Calculated properties

Task: estimate the PBEsol on r2SCAN geometries result for vacancy-mediated migration of Sc in Ni2Al3 (#164) (starting from an Sc_Ni–V_Ni pair, whose minimum-energy arrangement puts Sc on the Al sublattice) (remark: the same calculation in r2SCAN missed its lab check; may not be converged with the cell's size; an upper bound).
Answer: activation energy of diffusion at a fixed vacancy concentration 0.87 eV

Q: What does r2SCAN+rVV10//rev-vdW-DF2 give for the elementary step MoF6* → MoF5* + F* on the Si termination of Mo3Si(110) at 7.4 nm⁻² Cl precoverage (1.35 nm² surface supercell) (remark: the same calculation in rev-vdW-DF2 missed its lab check on clean surfaces' barriers; the layer rearranges into a higher form than its reference, and a lower one may exist; it binds differently on the clean surface)?
A: The ΔEa,app (covered − clean), with gas-phase reference states is 0.44 eV.

Task: estimate the transition-state theory on ωB97M-V//r2SCAN+rVV10 result for the ligand transfer F* + HCl → Cl* + HF, which hands Cl to a top Sc atom (originally bonded to 6 F) on hexacoordinate site on the (100) face of ScF3 (surface unit cell of 1.62 nm²) (remark: r2SCAN+rVV10 missed its lab check on barriers; a barrierless path may exist; a higher saddle may lie on the way; a lower path may exist; the products lie above the transition state).
Answer: log10 r (r in s⁻¹ per free site) from the gas phase at 1 Torr, 250 °C 4.5, log10 r (r in s⁻¹ per free site) from the gas phase at 1 Torr, 350 °C 4.1, log10 of the rate coefficient in s⁻¹ for crossing the activation barrier from the adsorbed state, 150 °C 11.0, log10 of the rate coefficient in s⁻¹ for crossing the activation barrier from the adsorbed state, 250 °C 11.2 and log10 of the rate coefficient in s⁻¹ for crossing the activation barrier from the adsorbed state, 350 °C 11.3

Q: What does PBEsol ΔSCF on r2SCAN+rVV10 geometries give for a Br atom (bonded to 3 Mo of the surface; one of 3 alike) of reacted SiBr4 (split into BrSi (on Mo) and 3 × Br (on Mo)) on bare Mo(110) surface (surface coverage 0.89 nm⁻²) (remark: not checked against measurements; other products may be lower)?
A: The BE(Br 3d5/2) + Φ(adsorbate-free surface) − BE(Br 3d5/2, Br bonded to Si in SiBr4 gas) is -2.07 eV.

Q: What does rev-vdW-DF2 give for the Al(CH3)2ClI* → Al(CH3)2Cl* + I* step on a η2-CuAl(001) slab with Al/Cu termination, Miller indices referred to axes b < c < a (remark: this method puts whole depositions too far uphill)?
A: The reaction energy with each species adsorbed separately is -0.37 eV.

Task: estimate the hybrid DFT (HSE06) result for the Bi_In defect in zinc-blende indium(III) phosphide (energetically preferred configuration in each charge state).
Answer: charge-state transition level (0/1+) referenced to the VBM 0.74 eV, dε(+1/0)/dP, referenced to the VBM 14 meV/GPa and pressure coefficient of the depth of the (+1/0) charge transition level below the conduction band edge 75 meV/GPa

Q: What does rev-vdW-DF2 give for the band of the rock of CH3 bonded to N (the highest in wavenumber of 3 such; one mode per cell) at the reacting site after the step SiMe3(NMe2) → SiMe3* + NMe2* on pristine Ag(111) (1.2 nm² supercell) (remark: such values missed their lab check in r2SCAN+rVV10; the product may have lower forms)?
A: The band position (harmonic approximation) is 1167 1/cm.

Q: What does DD-r2SCAN give for a Cu_Zn-Na_Zn pair in wurtzite zinc(II) oxide (#186) (energetically preferred configuration in each charge state) (remark: not checked against measurements)?
A: The relaxation volume in charge state 0 is 4.1 Å³, the formation energy sensitivity to equibiaxial tensile strain in the (001) plane for the defect with charge 0, ∂E_form/∂ε is -52 meV/%, the rate of change of the formation energy with uniaxial-stress tensile strain along [100], q = 0, lowest value over orientations is -22 meV/% and the strain sensitivity of the defect formation energy under [100] uniaxial tensile stress, signed maximum over orientations (q = 0) is 1 meV/%.